[ωB97X-D3(BJ)] gaseous MoCl(CO)3, name: tricarbonylchloromolybdenum: largest C–Mo–Cl bond angle = 135 degrees